| Crystal | Symmetry | Functional | K0 [GPa] | experiment |
|---|---|---|---|---|
| Cr | Pm-3n | r2SCAN | 275 | Cr (Im-3m): bulk modulus = 160.2 GPa |
| HfTaSe | P4/nmm | r²SCAN+D4 | 70 | - |
| Hf3Ir2In3 | P-62m | r2SCAN | 144 | - |
| Y2ZnO4 | C2/m | r2SCAN | 130 | - |